Calculated properties

With HSEsol, we obtain for monoclinic CdMg<sub>2</sub>Te<sub>3</sub> (space group Cc) a theoretical electronic band gap of 2.64 eV.